Computed values

| crystal | space group | case | functional | remark | formation energy [eV] |
|---|---|---|---|---|---|
| Hf$_2$TiGeO$_8$ | P2 | neutral interstitial titanium, 36-atom cell, μ$_i$ = μ$_i$(pure element) | PET-OMat-S+D3(BJ) (machine-learned potential) | - | 0.37 |
| scandium zirconium selenide (ScZr$_4$Se$_8$) | R$\bar{3}$m | neutral interstitial scandium, 26-atom cell, μ$_i$ = μ$_i$(pure element) | GGA-PBEsol | - | -1.98 |
| Zr5In3 | P63/mcm | neutral Zr interstitial, 32-atom cell, Zr-rich | r2SCAN+SOC | - | 1.45 |
| Al$_3$B$_5$N$_5$P$_3$ | Cm | neutral vacancy on the aluminum sublattice (site 3 of 3), 32-atom cell, μ$_i$ = μ$_i$(pure element) | vdW-DF2 | doubtful: it includes the strain energy of another functional's geometry | 4.88 |
| zirconium iron germanide (ZrFe$_3$Ge$_2$) | P6$_3$/mmc | neutral vacancy on the germanium sublattice, 36-atom cell, μ$_i$ = μ$_i$(pure element) | r²SCAN | - | 1.88 |
| Hf$_2$NiAl$_3$ intermetallic | P6$_3$/mmc | neutral vacancy on the nickel sublattice, 36-atom cell, μ$_i$ = μ$_i$(pure element) | HSE | doubtful: it includes the strain energy of another functional's geometry | 2.86 |
| Pb$_3$SnS$_2$Se$_2$ | Pmm2 | neutral vacancy on the sulfur sublattice (site 1 of 2), 32-atom cell, μ$_i$ = μ$_i$(pure element) | HSE | doubtful: it includes the strain energy of another functional's geometry | 2.06 |
| platinum aluminum silicide (PtAl$_4$Si) | P4/mmm | neutral vacancy on the platinum sublattice, 24-atom cell, μ$_i$ = μ$_i$(pure element) | optB88-vdW | doubtful: it includes the strain energy of another functional's geometry | 4.38 |
| lanthanum zirconium nickel boride (LaZrNi$_8$B$_2$) | P6/mmm | neutral zirconium-on-nickel antisite (6-fold site), 36-atom cell, μ$_i$ = μ$_i$(pure element) | HSE | doubtful: it includes the strain energy of another functional's geometry | -0.09 |
| Y$_{10}$In$_3$Sn$_3$ intermetallic | P$\bar{6}$2m | neutral vacancy on the yttrium sublattice (next to 3 In, 3 Sn and 2 Y), 32-atom cell, μ$_i$ = μ$_i$(pure element) | MS1 | doubtful: it includes the strain energy of another functional's geometry | 2.93 |
| MgLa$_2$Cu$_3$Zn$_4$ intermetallic | P$\bar{4}$m2 | neutral lanthanum-on-magnesium antisite, 40-atom cell, μ$_i$ = μ$_i$(pure element) | GGA-PBEsol | - | 0.18 |
| Nb$_3$Ni intermetallic | Pm$\bar{3}$n | neutral niobium-on-nickel antisite, 32-atom simulation cell, Ni-rich chemical potentials | BEEF-vdW | doubtful: it includes the strain energy of another functional's geometry | 0.93 |